DFT results

According to RPBE at r2SCAN's lattice, P on C's site next to Ti on Si's site in 4H-SiC in P63mc (4H polytype, charge +1, C3v symmetry) has an average P–Si bond length over 3 bonds to the defect P of 2.163 Å.
According to HSE06-D3(BJ)//r2SCAN+rVV10, the ligand transfer F* + In(CH3)3 → CH3* + InF(CH3)2, which hands CH3 to a top Li atom (originally bonded to 5 F) on (100) facet of LiF (1.18 nm² slab cell) (remark: not checked against measurements) has an adsorption energy before reaction (negative if bound) of -0.98 eV.
According to PBE0-D3(BJ)/SMD//B3LYP-D4, the reaction [In(OH)₃–NH₂]⁻(aq) + H₃PO₄(aq) (In–N cleavage, cluster model of InN in alkali) (3 additional explicit H₂O, etchant at 1 mol L⁻¹, path starting with binding of the new group at the metal center) (remark: this method missed its lab check; the metal has fewer neighbors than in many solids, so may react far more easily than its film; the metal may hold too few waters; ωB97M-V's barriers on metals are below measured ones) has a ΔG‡ at 25 °C (maximum rise in G from the reactants or any prior on- or off-path minimum) of 51.0 kJ/mol and a lg(k/s⁻¹) per bond from Eyring theory at 25 °C and c(etchant) = 1 mol/L of 3.9.
According to HSE06, Ge on the Y site complexed with a H interstitial defect in cubic O₃Y₂ (charge -1, spin 1/2, on the Y site with 6 O at a mean 2.28 Å, about C1 symmetry, nucleus: O with 1 Ge at 1.92 Å and 3 Y at 2.23 to 2.39 Å, 1.92 Å from the atom with the most spin) (remark: this charge is never the stable one) has a ¹⁷O HFC principal value Aii (lowest in magnitude) of 4.33 MHz, a ¹⁷O principal hyperfine coupling constant (middle by magnitude) of 5.14 MHz, a ¹⁷O HFC principal value Aii (greatest in magnitude) of -18.8 MHz and an A_iso^core(¹⁷O) of 5.84 MHz.
According to PBEsol ΔSCF on r2SCAN+rVV10 geometries, an F atom (bonded to C, and to Hf of the surface) of intact adsorbed CF2 on hydroxylated (-111) surface of monoclinic HfO₂ with 2.3 terminal and 2.3 bridging OH groups per nm² (adsorbed at an areal density of 0.76/nm²) (remark: not checked against measurements; at best metastable, as a reacted form is lower; a bond of the surface opens) has a chemical shift ΔEb of the fluorine 1s binding energy relative to fluorine bonded to carbon in CF₂ vapour of -4.60 eV.
At the rev-vdW-DF2 with HSE06 band edges level, Ru on the Al site in cubic Al₃GaP₄ in P-43m (ordered alloy, chemical potentials referenced to the elemental phases) (remark: not checked against measurements) shows a formation energy (EF = Eg/2) of 2.71 eV and an equilibrium charge state for a mid-gap Fermi level of 1 e.
At the r²SCAN level, platinum at the Σ3 (112)[1-10] symmetric tilt grain boundary in fcc copper (one solute per 0.63 nm² of boundary area) (remark: only its sign was checked against measurements) shows an effect of solute on work of separation, per solute atom, Rice-Wang (positive = cohesion-enhancing, negative = embrittling), ground-state solute site on either fracture surface of -0.01 eV and a change in ideal work of separation per area, solute in its most stable free-surface site on either side of 0.00 J/m^2.
At the r2SCAN ΔSCF on HSE06 geometries level, a Hf atom (bonded to 1 H at 1.99 Å and 6 O at 2.09 to 2.20 Å; bonded to the added H; 1.4 Å into the amorphous HfO2 from the interface) at an O vacancy with added H (charge -1; 0.3 Å into the amorphous HfO2 from the interface) in a stack of amorphous HfO2 on amorphous Al2O3 (remark: atoms' shifts narrowly missed their lab check; one small model of the interface; includes a wider rearrangement of the stack; the frozen core made Hf's shifts 21% too large in test molecules) shows a Hf 4f core-level shift (CLS) referenced to the same atom in the defect-free cell of -0.45 eV.